| formula | system | method | remark | maximum backward pull on the departing fragment [eV/Å] | rise of the leaving fragment at the point of greatest force pulling it back [angstrom] |
|---|---|---|---|---|---|
| reconstructed amorphous SiO2 with OH, plus 0.7 HF per nm² | recoil ejection of SiF(OH) from the surface, kick along the outward normal to the group SiF(OH) as a whole, which has 2 Si-O bonds to the surface and whose Si lies 2.58 Å below the highest atom, 1.45 nm² cell at 0 K, one trajectory after a recoil of 15.68 eV, the departing fragment being the kicked atoms with any ligands that hung on them, less any that have broken away | r2SCAN molecular dynamics | a learned potential made the glass | 9.42 | 0.91 |
| wurtzite-phase ZnO (10-10), bare prior to replacing O with 2 F (0.7 per square nanometre) | recoil ejection of Zn from the surface, kick along the outward normal to the Zn atom, which has 2 Zn-O and 2 Zn-F bonds to the surface and lies 1.36 Å below the highest atom, 1.34 nm² cell at 0 K, one trajectory after a recoil of 9.324 eV, the departing fragment being the kicked atoms with any ligands that hung on them, less any that have broken away | r2SCAN molecular dynamics | - | 6.10 | 0.60 |